formula	space group	case	theory	result
Ag$_{3}$Pt	Pm$\bar{3}$m	4 GPa	hybrid DFT (HSE06)	average Fermi velocity 10.44 10⁵ m/s
Pt$_{2}$SrZn$_{2}$Zr	P$\bar{3}$m1	-	DFT (r2SCAN)	basal-plane resistivity due to electron-phonon scattering at room temperature 27.62 μΩ·cm; phonon-induced electrical resistivity in the c direction at room temperature 125.3 μΩ·cm; electron-phonon coupling parameter 0.708; electron mean free path λ (300 K) 3.821 nm